Calculations on ScZrCu10 in Pmmm with DFT (r2SCAN) yield a Sc 3d orbital occupancy per atom of 1.8, a band center ε_3d − EF of occupied Sc states of -2.37 eV, a Zr 4d orbital occupancy per atom of 3.2, a band center ε_4d − EF of occupied Zr states of -2.41 eV, a Cu 3d orbital occupancy per atom of 9.7 and a band center ε_3d − EF of occupied Cu states of -3.29 eV.

With DFT (r2SCAN), we obtain for cubic Fr2KZnF6 in Fm-3m a K 3p orbital occupancy per atom of 6.0, a band center ε_3p − EF of occupied K states of -10.45 eV, a Zn 3d orbital occupancy per atom of 9.7, a band center ε_3d − EF of occupied Zn states of -4.57 eV, a F 2p orbital occupancy per atom of 5.7 and a band center ε_2p − EF of occupied F states of -1.64 eV.

Calculations on monoclinic BaAu4Ge2 in C2/m with DFT (r2SCAN) yield a Ba 5p orbital occupancy per atom of 6.0, a band center ε_5p − EF of occupied Ba states of -13.53 eV, an Au 5d orbital occupancy per atom of 9.7, a band center ε_5d − EF of occupied Au states of -4.44 eV, a Ge 4s orbital occupancy per atom of 1.6 and a band center ε_4s − EF of occupied Ge states of -8.71 eV.

With r2SCAN+rVV10, we obtain for rhombohedral Ba2SbAt in R-3m a Ba 5p orbital occupancy per atom of 6.0, a Ba 5p-band center vs. VBM (occupied states) of -13.23 eV, a Sb 5s orbital occupancy per atom of 1.8, a Sb 5s-band center vs. VBM (occupied states) of -7.22 eV, a Sb 5p orbital occupancy per atom of 5.0 and a Sb 5p-band center vs. VBM (occupied states) of -0.38 eV.

Calculations on tetragonal Au4Zn4Sn in I4/m with DFT (r2SCAN) yield an Au 5d orbital occupancy per atom of 9.8, a band center ε_5d − EF of occupied Au states of -4.88 eV, a Zn 3d orbital occupancy per atom of 10, a band center ε_3d − EF of occupied Zn states of -7.85 eV, a Sn 5s orbital occupancy per atom of 1.9 and a band center ε_5s − EF of occupied Sn states of -6.89 eV.

With r2SCAN+rVV10, we obtain for monoclinic C10H11F4N3O6 in C2 a C 2p orbital occupancy per atom of 2.3, a C 2p-band center vs. VBM (occupied states) of -5.68 eV, a H 1s orbital occupancy per atom of 0.6, a H 1s-band center vs. VBM (occupied states) of -6.69 eV, an O 2p orbital occupancy per atom of 4.7 and an O 2p-band center vs. VBM (occupied states) of -2.97 eV.

Calculations on tetragonal Ti4GaSi7 in I-4m2 with DFT (r2SCAN) yield a Si 3p orbital occupancy per atom of 2.8 and a band center ε_3p − EF of occupied Si states of -4.21 eV.

Calculations on monoclinic Rb3SnBiSb2 in Cm with r2SCAN+rVV10 yield a Bi 6s orbital occupancy per atom of 1.8, a band center ε_6s − EF of occupied Bi states of -10.57 eV, a Bi 6p orbital occupancy per atom of 3.9, a band center ε_6p − EF of occupied Bi states of -1.74 eV, a Sb 5s orbital occupancy per atom of 1.7 and a band center ε_5s − EF of occupied Sb states of -9.50 eV.

With DFT (r2SCAN), we obtain for tetragonal CsCO in I4/mmm a Cs 5p orbital occupancy per atom of 5.9, a Cs 5p-band center vs. VBM (occupied states) of -8.75 eV, a C 2p orbital occupancy per atom of 2.5, a C 2p-band center vs. VBM (occupied states) of -3.69 eV, an O 2p orbital occupancy per atom of 4.9 and an O 2p-band center vs. VBM (occupied states) of -4.60 eV.

Calculations on rhombohedral GeSb3Se6 in R3 with r2SCAN+rVV10 yield a Ge 4s orbital occupancy per atom of 1.7, a band center ε_4s − EF of occupied Ge states of -7.44 eV, a Ge 4p orbital occupancy per atom of 2.1, a Sb 5s orbital occupancy per atom of 1.8, a band center ε_5s − EF of occupied Sb states of -8.76 eV and a Sb 5p orbital occupancy per atom of 2.5.

Calculations on triclinic C17H14O5S in P-1 with r2SCAN+rVV10 yield a S 3p orbital occupancy per atom of 1.5 and a S 3p-band center vs. VBM (occupied states) of -7.37 eV.

Calculations on monoclinic Ba2Pd6AuP in C2/m with DFT (r2SCAN) yield a Ba 5p orbital occupancy per atom of 6.0, a band center ε_5p − EF of occupied Ba states of -13.41 eV, a Pd 4d orbital occupancy per atom of 9.4, a band center ε_4d − EF of occupied Pd states of -2.63 eV, an Au 5d orbital occupancy per atom of 9.7 and a band center ε_5d − EF of occupied Au states of -4.22 eV.

With DFT (r2SCAN), we obtain for Y5Ru4In in P4/mmm an In 5p orbital occupancy per atom of 2.2 and a band center ε_5p − EF of occupied In states of -1.98 eV.

Calculations on orthorhombic Ba2TaOS3 in Immm with DFT (r2SCAN) yield a Ba 5p orbital occupancy per atom of 6.0, a band center ε_5p − EF of occupied Ba states of -13.77 eV, a Ta 5d orbital occupancy per atom of 3.1, a band center ε_5d − EF of occupied Ta states of -4.28 eV, an O 2p orbital occupancy per atom of 4.9 and a band center ε_2p − EF of occupied O states of -5.40 eV.

With DFT (r2SCAN), we obtain for triclinic YbPd(CO3)2 in P-1 a C 2p orbital occupancy per atom of 1.4, a band center ε_2p − EF of occupied C states of -8.37 eV, an O 2p orbital occupancy per atom of 4.7 and a band center ε_2p − EF of occupied O states of -5.63 eV.

Calculations on tetragonal Cu12Al3Ge in P4/mmm with DFT (r2SCAN) yield a Cu 3d orbital occupancy per atom of 9.7, a band center ε_3d − EF of occupied Cu states of -3.51 eV, an Al 3p orbital occupancy per atom of 2.7, a band center ε_3p − EF of occupied Al states of -4.14 eV, a Ge 4s orbital occupancy per atom of 1.6 and a band center ε_4s − EF of occupied Ge states of -9.17 eV.